DFT results

Within PBE, Nb2O5 (space group Cmmm) is found to have a maximum distance from Nb to its first-shell neighbors of 2.250 Å.